{"compound": "hexagonal dinickel silicide", "space_group": "P-62m", "system": "Al(Si) (11-fold site), 1 in 9", "method": "PET-OMAD-S (machine-learned potential)", "substitution energy [eV]": 0.47}